Computed values

* Li6ReO6 in P-1: r2SCAN volume 9.3 Å3/atom
* tetragonal KCaRu4As4 in P4/mmm: r2SCAN volume 19.9 Å3/atom
* orthorhombic Na2MgTe2 in Ibam: r2SCAN+rVV10 volume 30.5 Å3/atom
* monoclinic NaCoCrF6 in Pc: PBE volume 12.8 Å3/atom
* monoclinic Na5Au4O8F in C2/m: r2SCAN volume 13.2 Å3/atom
* tetragonal Na3LaSb2 in I-42d: r2SCAN+rVV10 volume 34.1 Å3/atom
* tetragonal BaSr2SnS4 in P4/mmm: r2SCAN volume 28.4 Å3/atom
* orthorhombic PbYCuS3 in Pnma: r2SCAN volume 21.8 Å3/atom
* Cs5BiO5 in P1, no spin: r2SCAN volume 25.9 Å3/atom
* MnBO3 in R-3: r2SCAN volume 9.0 Å3/atom
* orthorhombic WRhB in Cmcm, no spin: r2SCAN volume 11.6 Å3/atom
* orthorhombic CrMoO4 in Pnc2: r2SCAN+U volume 10.5 Å3/atom
* KMnCr2Te3 in Pm: PBE volume 25.2 Å3/atom
* tetragonal ErPdPt2 in P4/mmm: PBE volume 17.2 Å3/atom
* RuOsVO6 in P42nm: r2SCAN volume 10.4 Å3/atom
* ScW2Re3B4 in Pmmm: r2SCAN volume 11.4 Å3/atom